Computed values

compound & space group & case & functional & mean density of states in a window of roughly ±0.2 eV centred on E$_F$ [states/eV per atom] \\
\hline
TiVGe2Si2 & C2 & (100) surface, 6.2 Å film & r²SCAN & 0.627 \\